F hopping between interstitial positions in Nb2N (niobium nitride) (P-31m, #162) was studied in r²SCAN+rVV10 on rescaled r²SCAN geometries (remark: not checked against measurements; one hop wasn't confirmed by a DFT saddle, so a barrier may be higher), where its diffusion barrier in the (001) plane without zero-point correction equals 0.66 eV and its activation energy for migration in the (001) plane including r2SCAN zero-point energy equals 0.62 eV.

O hopping between interstitial positions in Ti3SiC2 (P63/mmc, #194) (in its equilibrium configuration O kicks out a host C atom and occupies its site) was studied in RPBE on rescaled r²SCAN geometries (remark: not checked against measurements; the lowest interstitial has a host atom off its site, which may take a high barrier to reach; reaching this path from the most stable site may cost more), where its diffusion barrier in the (001) plane without zero-point correction equals 1.08 eV and its activation energy for migration in the (001) plane including r2SCAN zero-point energy equals 1.05 eV.

Within PBEsol on rescaled r²SCAN geometries, Br hopping between interstitial positions in Ru2Al3 intermetallic (I4/mmm, #139) (remark: not checked against measurements; the small cell strains the interstitial, raising its energy; the small cell strains the saddle, raising its energy; reaching this path from the most stable site may cost more) is found to have a diffusion barrier in the (001) plane without zero-point correction of 2.01 eV and an activation energy for migration in the (001) plane including r2SCAN zero-point energy of 2.01 eV.

O hopping between interstitial positions in TaSi2 (tantalum silicide) (P6222, #180) was studied in r2SCAN meta-GGA (remark: not checked against measurements; reaching this path from the most stable site may cost more; by separate channels that join only at a higher energy), where its diffusion barrier in the (001) plane without zero-point correction equals 0.46 eV and its energy barrier to diffusion parallel to the (001) plane including zero-point vibrational energy equals 0.45 eV.

Cl hopping between interstitial positions in Ta2C (tantalum carbide) (P-3m1, #164) (in its equilibrium configuration Cl kicks out a host C atom and occupies its site) was studied in PBEsol on rescaled r²SCAN geometries (remark: not checked against measurements; the lowest interstitial has a host atom off its site, which may take a high barrier to reach; in the undisturbed crystal it would dissolve less, bind to vacancies more strongly and perhaps move faster; one hop wasn't confirmed by a DFT saddle, so a barrier may be higher; reaching this path from the most stable site may cost more), where its diffusion barrier in the (001) plane without zero-point correction equals 2.67 eV and its activation energy for migration in the (001) plane including r2SCAN zero-point energy equals 2.67 eV.

Within RPBE on rescaled r²SCAN geometries, N hopping between interstitial positions in MoP (molybdenum phosphide) (P-6m2, #187) (remark: not checked against measurements) is found to have a diffusion barrier in the (001) plane without zero-point correction of 2.03 eV and an activation energy for migration in the (001) plane including r2SCAN zero-point energy of 1.99 eV.